{"formula": "CoSeS", "sg": "P213, no. 198", "xc": "MACE-MPA-0 (machine-learned potential)", "volume [Å³/atom]": 15}
{"formula": "KNa2LaCl6", "sg": "R3, no. 146", "case": "neutral Cl vacancy (site 2 of 2), relative to the pure elements, supercell of 30 atoms", "xc": "LDA", "remark": "doubtful: it includes the strain energy of another functional's geometry", "formation energy [eV]": 4.8}
{"formula": "BaGaAlTe4(100)", "sg": "P4/nbm, no. 125", "case": "film thickness 16.8 Å", "xc": "PBEsol", "surface energy [J/m2]": 0.2}
{"formula": "C16N8H48BrCl3", "sg": "P1", "xc": "PBEsol", "remark": "doubtful: the cell isn't fully relaxed", "transverse speed of sound in a polycrystal [km/s]": 1.963, "elastic Debye temperature [K]": 316.9}
{"formula": "W5Ag2", "sg": "C2/m", "xc": "HISS", "calculated band gap [eV]": 0.0}
{"formula": "BaSrAg2Sb2", "sg": "P-3m1, no. 164", "case": "Sn substituting for Sb, 1 out of 8", "xc": "HSE06", "remark": "doubtful: it includes the strain energy of another functional's geometry", "substitution energy [eV]": 1.3}
{"formula": "MgPtNiAl", "sg": "F-43m, no. 216", "xc": "SevenNet-0 (machine-learned potential)", "remark": "without LO-TO splitting", "highest zone-center phonon [cm-1]": 268}
{"formula": "Cu2V2O7", "sg": "Fdd2", "case": "(010) surface, 10.2 Å film", "xc": "r²SCAN+D3(BJ)", "remark": "not the ground state", "surface energy [J/m2]": 0.7}
{"formula": "Ba2VS4", "sg": "I4/mmm, no. 139", "case": "Fe substituting for vanadium, 1 out of 5", "xc": "r²SCAN+rVV10", "remark": "doubtful: it includes the strain energy of another functional's geometry", "substitution energy [eV]": 2.1}
{"formula": "ScAgZnAl", "sg": "F-43m", "case": "Ga substituting for Al, 1 in 8", "xc": "PBEsol", "density of states within about 0.4 eV of the Fermi level [states/eV per atom]": 0.320}
{"formula": "stannite copper zinc tin sulfide", "xc": "sX-LDA", "calculated widest gap near the Fermi level [eV]": 1.251, "calculated gap between filled and empty levels [eV]": 1.251}
{"formula": "Y3SnC", "sg": "R-3m, no. 166", "case": "O substituting for C, 1 out of 7", "xc": "HSE06", "density of states within about 0.4 eV of the Fermi level [states/eV per atom]": 0.430}